Compound & Symmetry & Case & experiment & Functional & Result \\
\hline
CdSnP2 (cadmium tin phosphide) & P-4m2 & temperature: 300 & CdSnP2 (chalcopyrite, I-42d): thermal conductivity 14 W/(m K) (300 K) & r²SCAN+rVV10 & lattice thermal conductivity along c at 300 K by the Boltzmann equation in r2SCAN 17.01 W/(m K) \\
TlHg3Cd3SnSb3Se12 & R3 & temperature: 300 & - & r²SCAN+rVV10 & lattice thermal conductivity along c at 300 K by the Boltzmann equation in r2SCAN 0.36 W/(m K) \\
LiZr3TaN6 & Ia-3 & - & - & r²SCAN with the gap of HSE06, with independent particles & film's extinction coefficient k at 248 nm 1.56; film's refractive index n at 248 nm 2.80 \\
elpasolite Cs2NaBiF6 & Fm-3m & - & - & r2SCAN & bulk modulus 37 GPa \\